Au4Hg3 (space group R-3m)
functional: PET-OMAD, quasi-harmonic to first order (on a structure that the potential relaxed and DFT didn't)
mean linear thermal expansion at 300 K by a learned potential: 19.9 10⁻⁶/K
mean Grüneisen parameter at 300 K by a learned potential: 2.91
thermal expansion along a at 300 K by a learned potential: 11.5 10⁻⁶/K
thermal expansion along b at 300 K by a learned potential: 11.5 10⁻⁶/K
thermal expansion along c at 300 K by a learned potential: 36.7 10⁻⁶/K

AgLuTe2 (space group P-421m, no. 113)
functional: r2SCAN
magnetic moment: 0.0 μB per atom

CsRbLiBiO4 (space group Cmc21, no. 36)
functional: r2SCAN
magnetic moment: 0.0 μB per atom

BaCdAsI (space group P-3m1, no. 164), temperature: 300, bands: hse06, carriers: electrons, doping: 19
functional: phonons at Γ and the response to a field (r2SCAN+rVV10)
static permittivity, as AMSET was given it: 11.1
polar phonon's effective energy: 20 meV

sodium magnesium trifluoride (space group P4/mbm, no. 127)
functional: r2SCAN
calculated band gap: 7.5 eV

CoRh2H8 (space group P4/mmm, no. 123)
functional: r2SCAN
density: 6.56 g/cm³
cohesive energy: 3.09 eV/atom
states at Fermi level: 0.172 per eV per atom

Sc2Ni2B3C2 (space group I4/mmm, no. 139)
functional: r2SCAN
volume: 10 Å³ per atom

Ca3CdBr8 (space group R-3m, no. 166)
functional: r2SCAN+rVV10
density: 3.87 g/cm³
energy above competing phases: 8 meV/atom
cohesive energy: 3.63 eV/atom

TlCuThTeSe2 (space group Cmcm, no. 63)
functional: DD-r2SCANH with spin-orbit coupling
excess of the least direct gap over the band gap by DD-r2SCANH: 0.11 eV

Sr2In (space group I4/mmm)
functional: r2SCAN, from the optical spectrum
plasma energy of the free electrons: 4.03 eV

BeBr2 (space group Ibam)
functional: r2SCAN+rVV10
density-of-states mass of the electrons: 0.55 mₑ
electron mass in the lightest direction: 0.49 mₑ
electron mass in the heaviest direction: 0.63 mₑ
electrons' distance to the next band at their edge: 0.12 eV
density-of-states mass of the holes: 5.40 mₑ
hole mass in the lightest direction: 2.20 mₑ

BaCrSe2 (space group Cmcm, no. 63)
functional: r2SCANh
band gap by r2SCANh: 2.12 eV
excess of the least direct gap over the band gap by r2SCANh: 0.01 eV